DFT results

crystal, symmetry, system, lab value, method, remark, result
GeSi2O6, No. 21, at 3 GPa, -, rev-vdW-DF2, -, calculated bandgap energy 4.5 eV
IrCo2Al, No. 71, under uniaxial strain of -0.5% in the [100] direction, -, MACE-MPA-0 (machine-learned potential), -, atomic volume 12 Å³/atom
TiV3O8, No. 65, -, -, DFT-PBE, -, atomic volume 10 Å³/atom
LiCoSi2O6, No. 9, -, -, PBE+U, -, E_f -2.6 eV per atom
ZrHf3Si4, Cmc21, Cmc21 order with 50% unlike pairs, -, DFT-PBEsol, -, E_f -0.9 eV per atom
Cu2O, Pn-3m, +1.5% biaxial strain in the (001) plane, unstrained Cu2O (Pn-3m): band gap 2.1 eV (direct), GW (G0W0@LDA), -, calculated bandgap energy 1.3 eV
Zn2NF (zinc nitride fluoride), No. 115, at 5 GPa, -, DFT-PBEsol, -, lattice constant a 3.115 Å; density ρ 5.226 g/cc; average Zn-site bond length (2 nearest neighbors) 1.890 Å
Ti2HfCN2, No. 44, under uniaxial strain of -1% in the [100] direction, -, DFT-PBE, -, D(E) averaged from about 0.2 eV below to about 0.2 eV above E_F 0.355 states/eV per atom
ordered Si0.5Ge2.5N4, No. 82, (001)-plane biaxial strain: +2%, -, DFT-PBE, -, lattice constant a 6.967 Å; lattice parameter c 6.627 Å; density ρ 5.196 g/cc; average nearest-neighbor distance 1.827 Å; distance from germanium to the closest atom in its first coordination shell 1.855 Å; maximum distance from Ge to its first-shell neighbors 1.898 Å
Ge3S2Se, No. 139, -, -, DFT-PBEsol, -, atomic volume 20 Å³/atom
SnSe (tin monoselenide), -, "ultrathin sheet, ε_biax = -1% in plane", -, PET-OMat-S (machine-learned potential), -, energy difference ΔE with respect to the unstrained lattice 1.631 meV/atom; mean in-plane stress (σ_xx + σ_yy)/2 (negative in compression) -0.577 N/m
CaMgMn2Bi4, Pmm2, at 2 GPa, -, PET-OMat-S (machine-learned potential), -, atomic volume 25 Å³/atom
HfSnO4, No. 11, in the HfTiO4 lattice, -, DFT-PBEsol, -, m_e* 0.47 m₀
ordered Ge0.375Si0.625, No. 35, "uniaxially strained by +1.6% along [010], zero transverse strain", -, DFT-PBEsol, without LO-TO splitting, top zone-centre optical mode 477 cm⁻¹
Hf3SiO8, Pmm2, on the lattice of Hf3TiO8, -, BLYP, -, m_e* 0.52 m₀
InGa5SbAs5, No. 156, (0001)-plane biaxial strain: +2%, -, DFT (r2SCAN), -, energy difference ΔE with respect to the unstrained lattice 8.225 meV/atom; ⟨σ_∥⟩ (tension positive) 2.686 GPa
In3Al4P4As3, No. 160, -, -, MACE-MPA-0 (machine-learned potential), -, lowest zone-center optical phonon frequency (negative if imaginary) 32.70 cm⁻¹
CaCl2 (calcium chloride), No. 136, at 3 GPa, -, WC, -, hole effective mass (harmonic mean over directions) 1.949 m₀
Mg2Cu2S3Se, P3m1, -, -, DFT-PBE, -, atomic volume 22 Å³/atom
YGaSc2Al2N6, No. 5, at 6 GPa, -, DFT-PBE, doubtful, m_e* 0.40 m₀
Ge2C3, No. 166, -, -, r²SCAN+SOC, -, hole effective mass (harmonic mean over directions) 0.288 m₀
ordered Si1.5Ge0.5C, No. 156, -, -, SCAN, -, D(E) averaged from about 0.4 eV below to about 0.4 eV above E_F 0.230 states/eV per atom
PbGeMoO6, No. 149, -, -, rVV10, -, E_f -1.8 eV per atom
PbB2SnO6, No. 148, -, -, LAK, -, hole effective mass (harmonic mean over directions) 1.936 m₀